First-principles data

According to r2SCAN, trigonal LiBaBiI6 [P312, #149] (remark: doubtful) has a hole mass (harmonic mean over directions) of 2.285 m_e. According to TASK, tetragonal Cu3Al3SiSe8 [P-4, #81] has a hole mass (harmonic mean over directions) of 0.935 m_e. According to rev-vdW-DF2, monoclinic Sn3S2Se4 [C2/m, #12] has a hole mass (harmonic mean over directions) of 0.621 m_e. At the r2SCAN+D3(BJ) level, trigonal SnPt2Se6 [P-31m, #162] shows a hole mass (harmonic mean over directions) of 0.557 m_e, a shear modulus (Hill average) of 17.64 GPa, a Young's modulus (Hill average) of 45.34 GPa, an elastic constant C11 of 137.3 GPa, an elastic constant C12 of 37.85 GPa and an elastic constant C13 of 15.14 GPa. According to PBEsol, monoclinic ZnHg2SeTe2 [C2, #5] (remark: doubtful: it relaxed to a cell whose proportions differ from the given one's by over 8%) has a hole mass (harmonic mean over directions) of 0.493 m_e. According to r2SCAN, monoclinic Sr2CaIn2As4 [C2/m, #12] has a hole mass (harmonic mean over directions) of 0.394 m_e and an energy of mixing from Sr3In2As4 and Ca3In2As4 in the C2/m structure of -3.308 meV/atom. At the TASK level, a nanosheet of monoclinic InRhBr6 [C2, #5] (2 layers thick) (remark: doubtful) shows a hole mass (harmonic mean over directions) of 2.841 m_e. At the r2SCAN level, YSc2InN4 [Imma] shows a hole mass (harmonic mean over directions) of 0.440 m_e. According to r2SCAN, monoclinic Na4H4ClF7 [Cm, #8] (remark: doubtful) has a hole mass (harmonic mean over directions) of 5.538 m_e. According to r2SCAN+rVV10, monoclinic ZrTi2Sn2S10 [C2/m, #12] has a hole mass (harmonic mean over directions) of 0.907 m_e. According to PBEsol, Na3Cu3P2Se2S6 [P1] (remark: doubtful) has a hole mass (harmonic mean over directions) of 1.254 m_e. At the BEEF-vdW level, tetragonal LaBiO2Te [I4mm, #107] shows a hole mass (harmonic mean over directions) of 0.616 m_e.